DFT results

Task: estimate the DFT (PBEsol) result for the V_La^{×} defect in LaPO4 (P21/c) (24-atom supercell, elemental reference states).
Answer: defect formation energy 15.1 eV

Q: What does optB88-vdW give for the Mo_V defect (site 3 of 3) in HfV3In2C2 (P3m1) (substituted fraction x = 1/12)?
A: The DOS near E_F (about ±0.4 eV) is 0.657 states/eV per atom.

Task: estimate the MACE-MPA-0 (machine-learned potential) result for the Sb_Sn defect (site 2 of 4) in TaSn4S6Se4 (P3m1) (substituted fraction x = 1/12) (remark: doubtful: it includes the strain energy of another functional's geometry).
Answer: substitutional energy 0.9 eV

Q: What does r2SCAN meta-GGA give for the Pd_Zr^{×} defect in ZrPdAg (P63/mmc) (36-site supercell)?
A: The DOS near E_F (about ±0.4 eV) is 0.657 states/eV per atom.